First-principles data

Ti2Fe2CoRhGa2 in P-4m2 was studied in r²SCAN, where its magnitude of e²qQ/h at the Ga site equals 2.63 MHz and its highest zero-field quadrupole resonance frequency of the Ga nuclei equals 1.49 MHz.